DFT results

Calculations on the potassium dysprosium yttrium selenide K$_{3}$DyY$_{2}$Se$_{6}$ (C2/m) with r2SCAN+rVV10 shifted to the HSE06 gap (remark: 4f levels left out) yield an onset of direct absorption at 1 per μm of 3.58 eV, a calculated onset above band gap of 0.84 eV, an onset of direct absorption at 10 per μm of 3.67 eV, a direct absorption at 589 nm of 0.00 per μm and an efficiency of an ideal solar cell 0.5 μm thick by direct absorption of 0.7 %.

With r2SCAN shifted to the HSE06 gap, we obtain for Cs2RbK3F6 (C2/m, no. 12) an onset of direct absorption at 1 per μm of 7.87 eV, a calculated onset above band gap of 0.17 eV, an onset of direct absorption at 10 per μm of 8.57 eV, a direct absorption at 589 nm of 0.00 per μm and an efficiency of an ideal solar cell 0.5 μm thick by direct absorption of 0.0 %.

With r2SCAN+rVV10 shifted to the HSE06 gap, we obtain for C$_{2}$H$_{4}$N$_{4}$O (P2$_{1}$/c) an onset of direct absorption at 1 per μm of 5.61 eV, a calculated onset above band gap of 0.22 eV, an onset of direct absorption at 10 per μm of 5.83 eV, a direct absorption at 589 nm of 0.00 per μm and an efficiency of an ideal solar cell 0.5 μm thick by direct absorption of 0.0 %.

Calculations on the cesium neodymium promethium sulfide Cs$_{3}$NdPm$_{2}$S$_{6}$ (C2/m) with r2SCAN+rVV10 shifted to the HSE06 gap (remark: 4f levels left out) yield an onset of direct absorption at 1 per μm of 3.41 eV, a calculated onset above band gap of 0.42 eV, an onset of direct absorption at 10 per μm of 3.57 eV, a direct absorption at 589 nm of 0.00 per μm and an efficiency of an ideal solar cell 0.5 μm thick by direct absorption of 1.5 %.

With r2SCAN+U shifted to the HSE06 gap, we obtain for FeMgO$_{5}$P (Cc) an onset of direct absorption at 1 per μm of 3.59 eV, a calculated onset above band gap of 0.02 eV, an onset of direct absorption at 10 per μm of 3.89 eV, a direct absorption at 589 nm of 0.00 per μm and an efficiency of an ideal solar cell 0.5 μm thick by direct absorption of 0.7 %.

Calculations on LaBS3 (Pna21) with r2SCAN shifted to the HSE06 gap yield an onset of direct absorption at 1 per μm of 3.50 eV, a calculated onset above band gap of 0.03 eV, an onset of direct absorption at 10 per μm of 3.87 eV, a direct absorption at 589 nm of 0.00 per μm and an efficiency of an ideal solar cell 0.5 μm thick by direct absorption of 1.3 %.

Calculations on trimagnesium diarsenate (Mg$_{3}$(AsO$_{4}$)$_{2}$) (I$\bar{4}$) with r2SCAN shifted to the HSE06 gap yield an onset of direct absorption at 1 per μm of 5.81 eV, a calculated onset above band gap of 0.37 eV, an onset of direct absorption at 10 per μm of 6.50 eV, a direct absorption at 589 nm of 0.00 per μm and an efficiency of an ideal solar cell 0.5 μm thick by direct absorption of 0.0 %.

Calculations on F$_{2}$I$_{2}$SrYb (P4mm) with r2SCAN+rVV10 shifted to the HSE06 gap yield an onset of direct absorption at 1 per μm of 3.59 eV, a calculated onset above band gap of 0.33 eV, an onset of direct absorption at 10 per μm of 4.25 eV, a direct absorption at 589 nm of 0.00 per μm and an efficiency of an ideal solar cell 0.5 μm thick by direct absorption of 1.2 %.

With r2SCAN shifted to the HSE06 gap, we obtain for Li2SrP2O7 (R32) an onset of direct absorption at 1 per μm of 7.55 eV, a calculated onset above band gap of 0.73 eV, an onset of direct absorption at 10 per μm of 8.68 eV, a direct absorption at 589 nm of 0.00 per μm and an efficiency of an ideal solar cell 0.5 μm thick by direct absorption of 0.0 %.

Calculations on Nd(HF)(BF4)2F (P21/m, no. 11) with r2SCAN shifted to the HSE06 gap (remark: 4f levels left out) yield an onset of direct absorption at 1 per μm of 10.25 eV, a calculated onset above band gap of 0.17 eV, an onset of direct absorption at 10 per μm of 10.61 eV, a direct absorption at 589 nm of 0.00 per μm and an efficiency of an ideal solar cell 0.5 μm thick by direct absorption of 0.0 %.

Calculations on RbAlCl4 (Pnma) with r2SCAN+rVV10 shifted to the HSE06 gap yield an onset of direct absorption at 1 per μm of 7.18 eV, a calculated onset above band gap of 0.32 eV, an onset of direct absorption at 10 per μm of 7.87 eV, a direct absorption at 589 nm of 0.00 per μm and an efficiency of an ideal solar cell 0.5 μm thick by direct absorption of 0.0 %.

With r2SCAN+rVV10 shifted to the HSE06 gap, we obtain for Br$_{2}$Ca$_{2}$O$_{5}$Ti$_{2}$ (I4/mmm) an onset of direct absorption at 1 per μm of 3.97 eV, a calculated onset above band gap of 0.28 eV, an onset of direct absorption at 10 per μm of 4.49 eV, a direct absorption at 589 nm of 0.00 per μm and an efficiency of an ideal solar cell 0.5 μm thick by direct absorption of 0.2 %.

Calculations on B$_{7}$CsH$_{2}$O$_{12}$ (C2/c) with r2SCAN shifted to the HSE06 gap yield an onset of direct absorption at 1 per μm of 8.11 eV, a calculated onset above band gap of 0.41 eV, an onset of direct absorption at 10 per μm of 8.41 eV, a direct absorption at 589 nm of 0.00 per μm and an efficiency of an ideal solar cell 0.5 μm thick by direct absorption of 0.0 %.

With r2SCAN shifted to the HSE06 gap, we obtain for K$_{2}$CuCr$_{2}$O$_{8}$·2H$_{2}$O (P$\bar{1}$) an onset of direct absorption at 1 per μm of 3.82 eV, a calculated onset above band gap of 0.01 eV, an onset of direct absorption at 10 per μm of 4.88 eV, a direct absorption at 589 nm of 0.00 per μm and an efficiency of an ideal solar cell 0.5 μm thick by direct absorption of 0.1 %.

Calculations on the rubidium calcium zinc fluoride Rb$_{3}$CaZn$_{2}$F$_{9}$ (P$\bar{3}$m1) with r2SCAN shifted to the HSE06 gap yield an onset of direct absorption at 1 per μm of 7.97 eV, a calculated onset above band gap of 0.62 eV, an onset of direct absorption at 10 per μm of 8.90 eV, a direct absorption at 589 nm of 0.00 per μm and an efficiency of an ideal solar cell 0.5 μm thick by direct absorption of 0.0 %.

Calculations on dirubidium chromate (Rb$_{2}$CrO$_{4}$) (Pnma) with r2SCAN shifted to the HSE06 gap yield an onset of direct absorption at 1 per μm of 4.64 eV, a calculated onset above band gap of 0.04 eV, an onset of direct absorption at 10 per μm of 4.69 eV, a direct absorption at 589 nm of 0.00 per μm and an efficiency of an ideal solar cell 0.5 μm thick by direct absorption of 0.0 %.

With r2SCAN+rVV10 shifted to the HSE06 gap, we obtain for the rubidium bismuth scandium selenide Rb$_{3}$BiSc$_{2}$Se$_{6}$ (C2/m) an onset of direct absorption at 1 per μm of 3.20 eV, a calculated onset above band gap of 0.34 eV, an onset of direct absorption at 10 per μm of 3.24 eV, a direct absorption at 589 nm of 0.00 per μm and an efficiency of an ideal solar cell 0.5 μm thick by direct absorption of 2.5 %.

With r2SCAN+rVV10 shifted to the HSE06 gap, we obtain for Br$_{2}$Cl$_{2}$Na$_{2}$Sr (C2/m) an onset of direct absorption at 1 per μm of 5.55 eV, a calculated onset above band gap of 0.18 eV, an onset of direct absorption at 10 per μm of 6.65 eV, a direct absorption at 589 nm of 0.00 per μm and an efficiency of an ideal solar cell 0.5 μm thick by direct absorption of 0.0 %.

Calculations on CaMo$_{2}$O$_{9}$P$_{2}$ (Pnma) with r2SCAN+U shifted to the HSE06 gap yield an onset of direct absorption at 1 per μm of 3.34 eV, a calculated onset above band gap of 0.49 eV, an onset of direct absorption at 10 per μm of 5.11 eV, a direct absorption at 589 nm of 0.00 per μm and an efficiency of an ideal solar cell 0.5 μm thick by direct absorption of 1.5 %.

With r2SCAN shifted to the HSE06 gap, we obtain for CsNa$_{2}$O$_{4}$Sb (I$\bar{4}$2m) an onset of direct absorption at 1 per μm of 4.44 eV, a calculated onset above band gap of 0.18 eV, an onset of direct absorption at 10 per μm of 5.03 eV, a direct absorption at 589 nm of 0.00 per μm and an efficiency of an ideal solar cell 0.5 μm thick by direct absorption of 0.0 %.

Calculations on Fr2CoSe2 (Ibam) with r2SCAN+rVV10 shifted to the HSE06 gap yield an onset of direct absorption at 1 per μm of 2.94 eV, a calculated onset above band gap of 0.15 eV, an onset of direct absorption at 10 per μm of 3.01 eV, a direct absorption at 589 nm of 0.00 per μm and an efficiency of an ideal solar cell 0.5 μm thick by direct absorption of 5.0 %.

With r2SCAN+U shifted to the HSE06 gap, we obtain for manganese metagermanate (MnGeO$_{3}$) (Pmma) an onset of direct absorption at 1 per μm of 3.45 eV, a calculated onset above band gap of 0.82 eV, an onset of direct absorption at 10 per μm of 5.40 eV, a direct absorption at 589 nm of 0.00 per μm and an efficiency of an ideal solar cell 0.5 μm thick by direct absorption of 3.0 %.

Calculations on Cu$_{2}$Fe$_{2}$Ge$_{4}$O$_{13}$ (P2$_{1}$/m) with r2SCAN+U shifted to the HSE06 gap yield an onset of direct absorption at 1 per μm of 3.75 eV, a calculated onset above band gap of 0.00 eV, an onset of direct absorption at 10 per μm of 3.84 eV, a direct absorption at 589 nm of 0.00 per μm and an efficiency of an ideal solar cell 0.5 μm thick by direct absorption of 0.4 %.

Calculations on C$_{12}$H$_{16}$CdN$_{2}$O$_{10}$ (P$\bar{1}$) with r2SCAN+rVV10 shifted to the HSE06 gap yield an onset of direct absorption at 1 per μm of 4.13 eV, a calculated onset above band gap of 0.14 eV, an onset of direct absorption at 10 per μm of 4.44 eV, a direct absorption at 589 nm of 0.00 per μm and an efficiency of an ideal solar cell 0.5 μm thick by direct absorption of 0.0 %.